Ba3O (space group Cmme, no. 67), (1 1 0) slab, 12.0 Å film by LDA -> theoretical band gap 0.00 eV
ZrAu (space group P4/nmm), (110) surface, 12.4 Å film by r2SCAN -> work function 4.26 eV
SnZnSe2 (space group Pmmn), neutral H interstitial, 32-atom cell, from the pure elements by r2SCAN -> formation energy 1.64 eV
WMo2S6 (space group Cm, no. 8), two-dimensional crystal, 4 layers by LDA -> mean electron effective mass 0.40 electron masses
NbSeI (space group F-43m, no. 216), (1 1 0) slab, 9.4 Å film by HSE06 -> electron affinity 4.69 eV
BaYZn2Ge2 (space group P-3m1, no. 164), (11-20) slab, 8.5 Å film by r²SCAN+SOC (remark: doubtful: it includes the strain energy of another functional's geometry) -> surface energy 0.97 J/m²
Zr2TaRh (space group P4/mmm) by PBEsol+DMFT -> largest lasting moment of a d shell in the paramagnet 0.047 μB, largest instantaneous moment of a d shell 1.218 μB, mass enhancement of the quasiparticles 1.018
ZrTe (space group P-6m2) by r2SCAN -> bulk modulus 100 GPa
PbSi3 (space group P-4m2), Ga substituting for Pb, 1 in 8 by optB88-vdW -> density of states within about 0.4 eV of the Fermi level 0.207 states/eV per atom
In5P2AsSb2 (space group Imm2, no. 44) by PET-OMat-S (machine-learned potential) -> elastic Debye temperature 231.8 K
Ni3Cu4 (space group C2/m), (100) surface, 10.8 Å film by PBEsol -> theoretical band gap 0.00 eV
Pd8SbP2 (space group C2/m, no. 12), (1 0 0) slab, 10.6 Å film by r²SCAN+SOC (remark: doubtful) -> density of states within about 0.2 eV of the Fermi level 0.371 states/eV per atom